Simulation summary

| Formula | Symmetry | Case | Method | Remark | Result |
|---|---|---|---|---|---|
| cobalt disilicide | Fm-3m, #225 | additional atom of silver, having taken the site of one Co, which it pushed off | r²SCAN + defect scattering theory | not checked against measurements; less reliable, as a host atom has left its site | residual resistivity per atomic percent in the dilute limit 16.0 μΩ cm per at.% |
| Al6Re | Cmcm, #63 | Re vacancy next to the N interstitial (V_Re–N_i) | PBEsol + defect scattering theory | not checked against measurements; only the initial slope, as a whole at.% may add far less; another form has nearly the same energy | average residual resistivity per at.% over crystal directions, dilute limit 146 μΩ cm per at.% |